Compound & Symmetry & Method & Result \\
\hline
Ba3Ge6O9N4 & P3 & r2SCAN & C11 154 GPa; C12 51.3 GPa; C13 48.0 GPa; C33 95.6 GPa; C44 39.5 GPa; C14 5.7 GPa \\
HgCdTe$_{2}$ & Pmn2$_{1}$, No. 31 & r2SCAN+rVV10 and r2SCAN & C11 61.0 GPa; C12 36.7 GPa; C13 29.3 GPa; C22 60.4 GPa; C23 29.3 GPa; C33 73.3 GPa \\
MgZnSeS & P3m1, No. 156 & r2SCAN & C11 92.2 GPa; C12 45.9 GPa; C13 39.2 GPa; C33 114 GPa; C44 19.4 GPa; C14 -0.2 GPa \\
Sr$_{2}$TaN$_{3}$ & Cmc2$_{1}$, No. 36 & r2SCAN & C11 140 GPa; C12 84.3 GPa; C13 63.8 GPa; C22 147 GPa; C23 74.3 GPa; C33 105 GPa \\
defect chalcopyrite zinc gallium telluride & - & r2SCAN+rVV10 and r2SCAN & C16 0.2 GPa \\
ZrTi$_{2}$Pt$_{4}$Sb$_{4}$ & I$\bar{4}$2m, No. 121 & r2SCAN & C11 185 GPa; C12 106 GPa; C13 103 GPa; C33 174 GPa; C44 58.0 GPa; C66 66.7 GPa \\
YInSe$_{2}$ & R3m, No. 160 & r2SCAN+rVV10 and r2SCAN & C11 70.0 GPa; C12 25.0 GPa; C13 25.7 GPa; C33 80.1 GPa; C44 17.6 GPa; C14 -2.1 GPa \\
Rb$_{2}$Al$_{2}$Si$_{3}$O$_{10}$ & Fdd2, No. 43 & r2SCAN & C44 20.2 GPa; C55 18.2 GPa; C66 40.1 GPa \\
Sc$_{2}$VO$_{4}$(AsO$_{4}$) & I$\bar{4}$m2, No. 119 & r2SCAN & C11 276 GPa; C12 70.6 GPa; C13 114 GPa; C33 345 GPa; C44 55.7 GPa; C66 36.1 GPa \\
MgAl6O10 & Cm & r2SCAN & C11 392 GPa; C12 131 GPa; C13 99.9 GPa; C22 408 GPa; C23 101 GPa; C33 405 GPa \\
Sc$_{3}$BO$_{6}$ & Cmc2$_{1}$, No. 36 & r2SCAN & C11 361 GPa; C12 74.6 GPa; C13 118 GPa; C22 271 GPa; C23 97.1 GPa; C33 404 GPa \\
Sr2(SO3)(SO4) & Cm & r2SCAN & C46 12.7 GPa \\
Rb$_{2}$Li$_{5}$B$_{7}$O$_{14}$ & Ama2, No. 40 & r2SCAN & C11 45.9 GPa; C12 10.7 GPa; C13 10.5 GPa; C22 130 GPa; C23 26.5 GPa; C33 181 GPa \\
wurtz-stannite Li$_{2}$CdGeO$_{4}$ & - & r2SCAN & C11 183 GPa; C12 73.4 GPa; C13 73.2 GPa; C22 102 GPa; C23 40.6 GPa; C33 139 GPa \\
Ba$_{2}$ZnHfS$_{5}$ & Cmc2$_{1}$, No. 36 & r2SCAN+rVV10 and r2SCAN & C11 117 GPa; C12 30.1 GPa; C13 36.6 GPa; C22 67.1 GPa; C23 39.9 GPa; C33 78.0 GPa \\
CdZn$_{2}$Te$_{3}$ & Cc, No. 9 & r2SCAN+rVV10 and r2SCAN & C44 18.0 GPa; C55 17.6 GPa; C66 22.9 GPa; C15 7.4 GPa; C25 -7.0 GPa; C35 0.1 GPa \\
FeGa$_{2}$(PO$_{4}$)$_{3}$ & C2, No. 5 & r2SCAN+U and HSE06 & C46 -5.3 GPa \\
AuScTe2 & P-421m & r2SCAN+rVV10 and r2SCAN & C11 81.6 GPa; C12 44.6 GPa; C13 48.2 GPa; C33 79.6 GPa; C44 30.2 GPa; C66 47.4 GPa \\
CaBi$_{2}$SnO$_{6}$ & R3, No. 146 & r2SCAN & C11 148 GPa; C12 104 GPa; C13 35.2 GPa; C33 97.9 GPa; C44 30.9 GPa; C14 6.3 GPa \\
C$_{14}$H$_{20}$Cl$_{2}$N$_{2}$Na$_{2}$O$_{7}$S$_{2}$ & C2, No. 5 & r2SCAN+rVV10 and r2SCAN & C46 0.3 GPa \\
dehydrated natrolite (Na$_{2}$Al$_{2}$Si$_{3}$O$_{10}$) & C2, No. 5 & r2SCAN & C46 3.8 GPa \\
Na4Ga3Si3O12Cl & P-43n & r2SCAN & C11 85.6 GPa; C12 47.6 GPa; C44 30.0 GPa \\
Cu$_{2}$ZnIn$_{2}$S$_{5}$ & Cm, No. 8 & r2SCAN & C11 123 GPa; C12 40.2 GPa; C13 58.2 GPa; C22 124 GPa; C23 60.5 GPa; C33 102 GPa \\
Nb$_{2}$Ru$_{3}$Si$_{2}$ & R3m, No. 160 & r2SCAN & C11 390 GPa; C12 165 GPa; C13 165 GPa; C33 366 GPa; C44 93.5 GPa; C14 -2.0 GPa \\